DFT results

## 4H-SiC (P63mc), P on C's site next to interstitial C
HSE06 results
remark: P_C–C_i(0) is lower with its parts further apart
(+/0) donor level above the valence band: 2.09 eV
donor ionization energy (+/0): 1.05 eV
acceptor ionization energy (0/-): 2.31 eV
(0/-) acceptor level below the conduction band: 0.83 eV

## Cu2MgGeTe4 (I-42m), Te-site N
r2SCAN+rVV10 with HSE06 band edges results
acceptor ionization energy (0/-): 0.05 eV
(0/-) acceptor level below the conduction band: 0.83 eV

## Na8GeAs4 (Fd-3m), Sb on Ge's site
DD-RSH-CAM results
remark: further charges may be stable
(+/0) donor level above the valence band: 1.02 eV
donor ionization energy (+/0): 0.02 eV

## zircon-type hafnium(IV) silicate, Hf-site La
HSE06 results
(+/0) donor level above the valence band: 0.33 eV
donor ionization energy (+/0): 6.91 eV
acceptor ionization energy (0/-): 0.52 eV
(0/-) acceptor level below the conduction band: 6.72 eV

## 2H delafossite copper(I) aluminate, Cu-on-Al antisite defect
r2SCAN with HSE06 band edges results
remark: further charges may be stable
(-/2-) double acceptor level above the valence band: 2.95 eV
(-/2-) double acceptor level below the conduction band: 0.54 eV

## wurtzite zinc monoxide (P6_3mc), complex of O-site N and O-site N
HSE06 results
remark: the host may rearrange around N_O–N_O(+3)
(3+/2+) triple donor level above the valence band: 0.80 eV
(3+/2+) triple donor level below the conduction band: 1.73 eV

## RbLaW2O8 (C2/m), W on La's site
HSE06 results
(3+/2+) triple donor level above the valence band: 2.78 eV
(3+/2+) triple donor level below the conduction band: 2.42 eV
(2+/+) double donor level above the valence band: 3.27 eV
(2+/+) double donor level below the conduction band: 1.92 eV
(+/0) donor level above the valence band: 3.94 eV
donor ionization energy (+/0): 1.26 eV

## bixbyite indium sesquioxide (Ia-3), In-site Ge, site 8a at 0 0 0
HSE06 results
remark: further charges may be stable
(+/0) donor level above the valence band: 2.57 eV
donor ionization energy (+/0): 0.03 eV

## BaTi2F10 (C2/c), Ti-site Ga
r2SCAN with HSE06 band edges results
(+/0) donor level above the valence band: 1.84 eV
donor ionization energy (+/0): 4.36 eV
acceptor ionization energy (0/-): 2.15 eV
(0/-) acceptor level below the conduction band: 4.05 eV

## SrZnPF (P4/nmm), Li on Sr's site
r2SCAN with HSE06 band edges results
acceptor ionization energy (0/-): 0.05 eV
(0/-) acceptor level below the conduction band: 1.66 eV

## Ba4MgSi2N6 (Fddd), H interstitial
r2SCAN with HSE06 band edges results
(+/-) transition level above the valence band: 1.46 eV
(+/-) transition level below the conduction band: 1.09 eV

## Ca3Al2P4 (C2/c), Al-on-Ca antisite defect, site 4e at 0 0.1 0.25
HSE06 results
(+/0) donor level above the valence band: 1.31 eV
donor ionization energy (+/0): 0.62 eV
acceptor ionization energy (0/-): 1.54 eV
(0/-) acceptor level below the conduction band: 0.39 eV

## LaAlO3 (lanthanum aluminum oxide) (Cmcm), O vacancy, site 8f at 0 0.31 0.09
r2SCAN with HSE06 band edges results
(-/2-) double acceptor level above the valence band: 6.03 eV
(-/2-) double acceptor level below the conduction band: 0.05 eV

## tetragonal strontium titanium oxide (I4/mcm), Ti vacancy
r2SCAN results
remark: sensitive to the host's soft mode; the perfect host can distort, which the reference lacks; the host may rearrange around v_Ti(0); v_Ti can rearrange into a lower defect
(0/4-) transition level above the valence band: 0.47 eV

## ferroelectric orthorhombic hafnium dioxide, Hf-site Mg
HSE06 results
(+/0) donor level above the valence band: 0.83 eV
donor ionization energy (+/0): 5.25 eV
(0/2-) transition level above the valence band: 1.35 eV
(0/2-) transition level below the conduction band: 4.74 eV

## AgCuIn2S4 (I-42m), Cu vacancy
HSE06 results
acceptor ionization energy (0/-): 0.08 eV
(0/-) acceptor level below the conduction band: 1.00 eV

## BaSc2Te4 (Pnma), interstitial Sc
r2SCAN+rVV10 with HSE06 band edges results
remark: further charges may be stable
(3+/2+) triple donor level above the valence band: 0.32 eV
(3+/2+) triple donor level below the conduction band: 0.72 eV
(2+/+) double donor level above the valence band: 0.85 eV
(2+/+) double donor level below the conduction band: 0.19 eV

## AgIn2AsS2 (I-4m2), As-site O
r2SCAN+rVV10 with HSE06 band edges results
remark: further charges may be stable
(+/-) transition level above the valence band: 0.72 eV
(+/-) transition level below the conduction band: 0.08 eV

## chalcopyrite beryllium silicon nitride, H interstitial
DD-RSH-CAM results
(+/-) transition level above the valence band: 4.37 eV
(+/-) transition level below the conduction band: 1.44 eV

## Si2N2O (Cmc21), Al on Si's site next to F on O's site
PBE0 results
(0/2-) transition level above the valence band: 5.27 eV

## o'-phosphorus(V) oxide, O-site F, site 4c at 0.14 0.25 0.66
r2SCAN+rVV10 with HSE06 band edges results
(+/-) transition level above the valence band: 4.51 eV
(+/-) transition level below the conduction band: 2.92 eV

## HfS2 (hafnium(IV) sulfide) (Fd-3m), Hf-site Al
HSE06 results
(+/-) transition level above the valence band: 0.46 eV
(+/-) transition level below the conduction band: 0.98 eV

## diamond-cubic germanium, complex of substitutional As and substitutional As
r2SCAN results
(2+/+) double donor level above the valence band: 0.07 eV
(+/0) donor level above the valence band: 0.32 eV

## IrPS (P2_13), S-site N
HSE06 results
acceptor ionization energy (0/-): 0.60 eV
(0/-) acceptor level below the conduction band: 2.11 eV